Simulation summary

| Compound | Symmetry | Case | Functional | Result | observed |
|---|---|---|---|---|---|
| FeGa₃ | P4₂/mnm, No. 136 | (111) slab | r2SCAN | ΔE_H* (r2SCAN) -0.62 eV | - |
| Co₃GaSnS₂ | R3̄m, No. 166 | - | r2SCAN+rVV10 | bulk modulus 129 GPa | - |
| ordered Ga₀.₇₅Al₀.₂₅N | Pm, No. 6 | vanadium substitutional on Al | the study of a defect in HSE06 (with r2SCAN's lattice and size correction) | HSE06 donor ionization energy 1.86 eV; min(ET − EV, EC − ET) for the deepest defect level in HSE06 1.86 eV | - |
| ZrS2 | Fd-3m | - | r2SCAN | ρ_calc 3.60 g/cm3; formation energy with respect to competing phases 8 meV/atom; cohesive energy 5.65 eV/atom | ZrS2 (P-3m1): cohesive energy = 5.98 eV per atom (heats of formation); ZrS2 (hexagonal, P-3m1): density = 3.82 g/cm³ (theoretical density) |
| Ho₂Th | R3̄m, No. 166 | - | r2SCAN+rVV10 | bulk modulus 49 GPa | - |
| Mg₂Al₂Se₄S | P3̄m1, No. 164 | - | r2SCAN+rVV10 | calculated bandgap 2.1 eV | - |
| (NS₂)(AsF₆) | C2/m, No. 12 | - | rev-vdW-DF2 | calculated bandgap 2.4 eV | - |
| Cd₂Zn₂TeSe₃ | C2, No. 5 | - | the study of doping limits (r2SCAN, against HSE06's band edges) | upper limit of the Fermi level under n-type doping, measured down from the CBM -0.472 eV; E_pin(p-type) − E_VBM -0.22 eV | - |
| Ta₅P₆ | P6₃/mcm, No. 193 | (101̄3) slab | r2SCAN | vacuum work function 4.6 eV | - |
| Fe₇Pt₆ | R3̄m, No. 166 | point defect Nᵢ | r2SCAN | single-atom nitrogen binding energy in the host -1.78 eV; change in cell volume induced by one extra nitrogen atom 11.0 Å3; change in the cell's net magnetic moment due to a single nitrogen interstitial -0.17 Bohr magnetons | - |
| ordered MgTe₀.₅S₀.₅ | I4̄2d, No. 122 | - | r2SCAN+rVV10 | volume 27 Å³ per atom | - |
| Y₂GeP | Cmcm, No. 63 | (010) slab | the study of adsorption in HSE06 (starting from r2SCAN's structures) | HSE06-calculated oxygen adsorption energy ΔE_O -1.62 eV; HSE06-calculated sulfur adsorption energy ΔE_S -2.12 eV; HSE06 adsorption energy difference ΔE_O* − ΔE_S* 0.51 eV | - |
| Cu3AsSe4 | I-42m | (112) surface | r2SCAN+rVV10 | surface formation energy 0.5 J/m2 | - |
| Fe₄RhAl₂ | R3̄m, No. 166 | - | r2SCAN | highest magnetic moment on any atom 2.76 Bohr magnetons; μ_0M_s 0.00 T; magnitude of the spin polarization at the Fermi level 0.00 %; energy of the lowest non-ferromagnetic order relative to the ferromagnetic state -12 meV per magnetic atom | - |
| Zr₄BN₃ | Pm3̄m, No. 221 | dilute In dopant | r2SCAN | E_sol(In) 4.46 eV; In solution enthalpy at saturation 5.15 eV; volume change per In solute atom 2.6 Å3 | - |
| NbRh | P2/m, No. 10 | (111) slab | r2SCAN | vacuum work function 4.5 eV | - |